amorphous SiO2 surface with 4.1 OH groups per nm², band of the bend of OH bonded to Si (mixed with the antisymmetric Si-O stretch of OH bonded to Si; the 3rd highest in wavenumber of 3 such; one mode per cell) at the reacting site before the step O-H* + (O)2Hf(C5H5)(NMe2)* → (O)3Hf(C5H5)* + HNMe2 (earlier: HfCp(NMe2)3 binds at O-H and loses NMe2 as HNMe2, then the grafted group loses NMe2 as HNMe2 to another O-H), cell area 1.5 nm²; r²SCAN+rVV10 (remark: such values missed their lab check in r2SCAN+rVV10; one small patch, and a learned potential made the glass); ω_harm: 890 cm-1